Calculated properties

crystal  method  remark  ε(0)
amorphous Hf0.51Si0.49O2  r2SCAN meta-GGA  a learned potential made the glass  9.21
amorphous Si86Ba9Al5 oxynitride with 65% N  r2SCAN meta-GGA  a learned potential made the glass  8.27
amorphous Ge0.34Te0.35Se0.31  r2SCAN meta-GGA  a learned potential made the glass  17.0
amorphous La0.87Mg0.13O1.44  r2SCAN meta-GGA  a learned potential made the glass  27.7
amorphous Zr0.63Sr0.37O1.63  r2SCAN meta-GGA  a learned potential made the glass  18.4
amorphous Al0.52Si0.27Nb0.13Ta0.08O1.85  r2SCAN meta-GGA  a learned potential made the glass  8.58
amorphous Sn0.57Ga0.25In0.18Ox  r2SCAN meta-GGA  a learned potential made the glass  13.8
amorphous Al0.7Zr0.24Si0.06O1.65  r2SCAN meta-GGA  a learned potential made the glass  11.1
amorphous Al49Hf39La12 oxide  r2SCAN meta-GGA  a learned potential made the glass  15.5
amorphous Hf54Zr32La14 oxide  r2SCAN meta-GGA  a learned potential made the glass  20.4
amorphous Sn0.69In0.24Al0.07O1.85  r2SCAN meta-GGA  a learned potential made the glass  14.6
amorphous Hf58Si25Al11Ti6 oxide  r2SCAN meta-GGA  a learned potential made the glass  12.0
amorphous Al0.78Sr0.22O1.39  r2SCAN meta-GGA  a learned potential made the glass  9.39
amorphous Sn0.29In0.28Al0.25Ga0.18O1.65  r2SCAN meta-GGA  a learned potential made the glass  13.0
amorphous In0.6Zn0.27Ga0.13Ox  r2SCAN meta-GGA  a learned potential made the glass  14.9
amorphous Al69Ta31 oxide  r2SCAN meta-GGA  a learned potential made the glass  11.7